DFT results

monoclinic K2In2BiSb in C2/m by r²SCAN+rVV10 → shear modulus 14 GPa, Young's modulus 36 GPa
ZnS in P63mc by a photodiode's simulation (drift-diffusion, with HSE06's gap and AMSET on r²SCAN's bands) (remark: for evenly absorbed light, since the calculation absorbs none) → saturation current density 4627.7 A/cm²
CuBe7Al in I41md, spin-orbit: if heavy by r²SCAN → phonon-limited resistivity at 300 K along the best direction in r2SCAN, with any correction for spin-orbit coupling 9.61 μΩ cm, ratio of the highest to the lowest resistivity by direction in r2SCAN, with any correction for spin-orbit coupling 1.50, phonon-limited resistivity at 77 K by Ziman's formula in r2SCAN, with any correction for spin-orbit coupling 0.47 μΩ cm, rise of the phonon-limited resistivity with temperature at 300 K 0.511 % per K, Drude lifetime of the electrons at 300 K in r2SCAN, with any correction for spin-orbit coupling 22.8 fs, plasma energy in r2SCAN, with any correction for spin-orbit coupling 4.45 eV
hexagonal KNi2In9 in P6/mmm, (11-21)-oriented surface, no spin by r²SCAN → surface energy 0.56 J/m²
monoclinic Al4As2S3 in Cc by r²SCAN+rVV10 → shear modulus 31 GPa, Young's modulus 77 GPa
hexagonal LiMgTa2S4Cl in P-6c2, temperature: 300 by Boltzmann equation in r²SCAN → mean width of the phonons, as a share of their frequency, in r2SCAN at 300 K 2.0 %
rhombohedral WMo(BO3)2 in R-3, temperature: 300 by r²SCAN+U → share of the heat-carrying phonons' scattering that is by four-phonon collisions at 300 K by the Boltzmann equation in r2SCAN+U 3.0 %, free path beyond which half of the heat is carried at 300 K by the Boltzmann equation in r2SCAN+U 107.3 nm
rhombohedral Pd3Sb2Te2 in R-3m by r²SCAN, from the Fermi surface → mean plasma frequency in r2SCAN 3.84 eV